Computed values

At the PBEsol level, tetragonal Y-Zn-Sn compound YZnSn2 in P4/nmm, tetragonal (+3.6% [100] uniaxial strain) shows a density of states N(E) averaged over approximately E_F ± 0.2 eV of 0.412 states/eV per atom, a strain-induced change in total energy of 7.910 meV per atom and an axial stress under uniaxial loading (tensile positive) of 3.089 GPa.
According to PBEsol, hexagonal FeNiAs (iron nickel arsenide) in P-62m, hexagonal (remark: not the ground state) has a unit-cell parameter a of 5.955 Å, a cell length c of 3.492 Å, a mass per unit volume of 8.800 g/cm^3 and a nearest-neighbor distance averaged over all atoms of 2.313 Å.
At the PBEsol level, BaCaNH in P63mc (+1.2% uniaxial strain along [0001]) shows a direction-averaged hole mass m_h (harmonic mean) of 1.749 m_0, a strain-induced change in total energy of 0.511 meV per atom and an axial stress under uniaxial loading (tensile positive) of 0.851 GPa.
At the PBEsol level, cubic lead disulfide (PbS2) in Fm-3m, cubic shows a ΔE_f of 0.25 eV per atom.
According to r2SCAN, orthorhombic Ni-Rh-Al compound Ni3Rh3Al2 in Pmmm, orthorhombic (constrained to the Pt3Rh3Al2 lattice) has a nearest-neighbor distance averaged over all atoms of 2.677 Å and an average nearest-neighbor distance at the 12-coordinate Ni site of 2.713 Å.
According to HSE06, hexagonal NbW4CrN6 (niobium tungsten chromium nitride) in P-6m2, hexagonal (FM spin arrangement) (remark: doubtful) has a ΔE_f of -0.33 eV per atom.
At the rev-vdW-DF2 level, B2Cl3I3 in P-6 (at 0.5 GPa) shows a mean atomic volume of 32.5 Å³ per atom.
At the PBEsol level, orthorhombic ordered Hf0.5Ti0.5WSi2 in Pmmm, orthorhombic shows a calculated energy band gap of 0.00 eV.